First-principles data

We ran optPBE-vdW on RuCo2Ni in Cm (pressure: 4 GPa) and found that its magnetization M is 0.64 Bohr magnetons per atom.
Experimentally, SiO2 (quartz, P3121) has a band gap of 9.0 eV (approximate). When coesite (silica) is calculated with evGW0@r2SCAN, the theoretical bandgap energy is 9.21 eV.
We ran r²SCAN on IrCo4Ag in P3m1 and found that its V/N is 12.6 Å³/atom.
When WMo2S2Se4 in Cm ((001) biaxial strain, ε = -1.2%) is calculated with rev-vdW-DF2, the strain energy Es is 2.363 meV/atom and the average in-plane stress (tensile positive) is -1.509 GPa.